antipolar orthorhombic (Pbca) ZrO₂ doped with 6.25 cat.% Ge, +3% biaxial strain relative to the polar phase's (111) plane, lowest-energy orientation for this phase, one Zr₃₀Ge₂O₆₄ SQS cell
functional: DFT (r2SCAN)
remark: not checked against measurements
min(apc, bpc, cpc): 5.108 angstrom
pseudocubic lattice parameter bpc, with apc ≤ bpc ≤ cpc: 5.206 angstrom
longest pseudocubic lattice parameter: 5.284 angstrom